PBEsol predicts that NaSiH (P21/m) has a mean atomic volume of 16.4 Å^3/atom.